First-principles data

We ran r2SCAN meta-GGA on cubic K$_{3}$Zn$_{4}$F$_{12}$ [Im$\bar{3}$m, no. 229] and found that its electronic DOS at the Fermi energy is 0.31 per eV per atom.
When orthorhombic TiFe$_{2}$Pt$_{3}$ [Pmmm, no. 47] is calculated with r2SCAN meta-GGA, the D(E$_{F}$) with spin-orbit interaction is 0.47 per eV per atom and the E$_{coh}$ with spin-orbit coupling is 5.47 eV atom⁻¹.